{"compound": "trigonal PbFe2SrBa2O9", "space_group": "P-3m1, #164", "method": "TM", "N(E) within ~0.4 eV of EF [states/eV per atom]": 0.194, "near-EF spin polarization [%]": -4.26, "maximum local spin moment [Bohr magnetons]": 3.224}
{"compound": "tetragonal Al6Ga2Sr", "space_group": "P4/mmm, #123", "system": "Ni(Al) (site 2 of 3), 1 of 24 replaced", "method": "DFT-HSE06", "remark": "doubtful", "N(E) within ~0.4 eV of EF [states/eV per atom]": 0.332}
{"compound": "infinite-layer SrCuO2", "space_group": "P4/mmm", "system": "In substituting for Cu, 1 in 8", "method": "DFT (LDA)", "remark": "doubtful: the cells may be in different spin or electronic states, so their differences needn't come from the stated change", "N(E) within ~0.4 eV of EF [states/eV per atom]": 0.171}
{"compound": "orthorhombic Rh5W3", "space_group": "Amm2, #38", "system": "V(W)^{×} (site 2 of 3), 32-atom supercell", "method": "HSE12s", "N(E) within ~0.4 eV of EF [states/eV per atom]": 0.544}
{"compound": "monoclinic Pt4Ta", "space_group": "C2/m, #12", "system": "N(i)^{×}, 30-atom supercell", "method": "DFT (LDA)", "N(E) within ~0.4 eV of EF [states/eV per atom]": 0.851}
{"compound": "rhombohedral Mo2Zr2C3", "space_group": "R3m, #160", "system": "Zr(i)^{×}, 28-atom supercell", "method": "DFT-r2SCAN", "N(E) within ~0.4 eV of EF [states/eV per atom]": 0.389}
{"compound": "monoclinic GaIn3Sb4", "space_group": "C2, #5", "method": "mBEEF", "N(E) within ~0.4 eV of EF [states/eV per atom]": 0.424}
{"compound": "tetragonal Zn2AuCaGe", "space_group": "I4mm, #107", "system": "V(Au)^{×}, 25-atom supercell", "method": "DFT-HSE06", "N(E) within ~0.4 eV of EF [states/eV per atom]": 0.279}
{"compound": "cubic Mn3V4GdO12", "space_group": "Im-3, #204", "system": "Vac(V)^{×}, 40-atom supercell", "method": "DFT-PBEsol", "N(E) within ~0.4 eV of EF [states/eV per atom]": 0.551, "near-EF spin polarization [%]": 31.73, "net spin magnetisation per cell [Bohr magnetons]": 48.95, "maximum local spin moment [Bohr magnetons]": 6.917}
{"compound": "hexagonal In2Pt3", "space_group": "P6_3/mmc, #194", "system": "Be(Pt), 1 of 24 replaced", "method": "v2-sregTM", "N(E) within ~0.4 eV of EF [states/eV per atom]": 0.254}
{"compound": "cubic Ni7Ir", "space_group": "Fm-3m, #225", "system": "Ag(Ni) (next to 2 Ir and 10 Ni), 1 of 28 replaced", "method": "DFT-PBEsol", "N(E) within ~0.4 eV of EF [states/eV per atom]": 1.553, "near-EF spin polarization [%]": -43.34, "net spin magnetisation per cell [Bohr magnetons]": 17.87, "maximum local spin moment [Bohr magnetons]": 0.824}
{"compound": "Sc2Ag3", "space_group": "I4/mmm", "method": "DFT-PBEsol", "N(E) within ~0.4 eV of EF [states/eV per atom]": 0.693}
{"compound": "rock-salt InSe", "space_group": "Fm-3m, #225", "system": "Na(In), 1 of 16 replaced", "method": "HISS", "N(E) within ~0.4 eV of EF [states/eV per atom]": 0.351}
{"compound": "monoclinic Sn2NiCu3Ag2", "space_group": "Pm, #6", "system": "V(Ag)^{×} (next to 2 Ag, 4 Cu, 2 Ni and 4 Sn), 32-atom supercell", "method": "DFT-r2SCAN", "N(E) within ~0.4 eV of EF [states/eV per atom]": 0.377}
{"compound": "FeCoPd2P2", "space_group": "P-4m2", "method": "AM05", "N(E) within ~0.4 eV of EF [states/eV per atom]": 0.606}
{"compound": "rhombohedral Rh3Mg3Ge", "space_group": "R-3m, #166", "system": "In(Mg), 1 of 12 replaced", "method": "optB88-vdW", "N(E) within ~0.4 eV of EF [states/eV per atom]": 0.300}